Calculated properties

NbAu2 (P6/mmm), (11-20) surface, 9.2 Å film / r2SCAN+SOC / DOS near E$_{F}$ (about ±0.2 eV) 0.889 states/eV per atom
Ba$_{5}$O$_{4}$ (I4/m, no. 87) / HSE06 / DOS near E$_{F}$ (about ±0.2 eV) 0.309 states/eV per atom
Al$_{4}$Pd$_{5}$Ta (101) (P4/mmm, no. 123), 8.7 Å thin film / r²SCAN / DOS near E$_{F}$ (about ±0.2 eV) 0.461 states/eV per atom
NiIr (100) (I4$_{1}$/amd, no. 141), 3.6 Å thin film / GGA-PBEsol / DOS near E$_{F}$ (about ±0.2 eV) 2.018 states/eV per atom
Pd$_{2}$Co (001) (Immm, no. 71), 12.1 Å thin film / GGA-PBEsol / DOS near E$_{F}$ (about ±0.2 eV) 1.096 states/eV per atom / DOS spin polarization near E$_{F}$ -75.03 % / maximum spin magnetic moment on a single atom 2.060 μB
ReWS$_{3}$Se (Cm, no. 8) / r2SCAN+D3(BJ) / DOS near E$_{F}$ (about ±0.2 eV) 0.449 states/eV per atom
TaWGe (P-62m) / HSE06 / DOS near E$_{F}$ (about ±0.2 eV) 0.231 states/eV per atom
Zn$_{3}$AgRh$_{2}$ (101) (P4/mmm, no. 123), 11.5 Å thin film / WC / DOS near E$_{F}$ (about ±0.2 eV) 0.381 states/eV per atom
Sn$_{2}$Au (001) (C2/c, no. 15), 4.3 Å thin film / vdW-DF2 / DOS near E$_{F}$ (about ±0.2 eV) 0.467 states/eV per atom
AlZn$_{3}$Zr$_{4}$ (P4/mmm, no. 123) / LDA / DOS near E$_{F}$ (about ±0.2 eV) 0.697 states/eV per atom
Ga$_{2}$AuPt (010) (Pmc2$_{1}$, no. 26), 12.7 Å thin film / HSE06 / DOS near E$_{F}$ (about ±0.2 eV) 0.208 states/eV per atom
CuPtSb (Cmce), (001) surface, 6.4 Å film / GGA-PBEsol / DOS near E$_{F}$ (about ±0.2 eV) 0.462 states/eV per atom
SnHf$_{8}$ (110) (I4/mmm, no. 139), 13.4 Å thin film / r2SCAN+SOC / DOS near E$_{F}$ (about ±0.2 eV) 1.429 states/eV per atom
Mg3Y3Cu2Ga (P-62m), (10-10) surface, 6.4 Å film / r2SCAN+D3(BJ)-ATM / DOS near E$_{F}$ (about ±0.2 eV) 0.939 states/eV per atom
GaAg$_{3}$Sr (100) (I4mm, no. 107), 4.7 Å thin film / GGA-PBEsol / DOS near E$_{F}$ (about ±0.2 eV) 0.509 states/eV per atom
Ru$_{2}$CsAs$_{2}$ (101) (I4/mmm, no. 139), 7.7 Å thin film / HSE06 / DOS near E$_{F}$ (about ±0.2 eV) 0.325 states/eV per atom